With r2SCAN+rVV10, we obtain for dichlorobis(cyclopentadienyl)hafnium adsorbed on a full inhibitor layer of butanethiol (bound by BuSH → C4H9* + S* + ½ H2; 2.7 per nm²), less one molecule per cell, on W (110), bare (slab cell with a surface area of 1.48 nm²) (remark: the inhibitors move aside, over an unknown barrier) a nearest-neighbor distance from the molecule's Cl to surface W of 2.65 Å, a precursor Hf height above the top non-hydrogen atom of the undisturbed layer of -0.1 Å and a sum of the Bader net atomic charges over the adsorbed molecule of -0.20 e.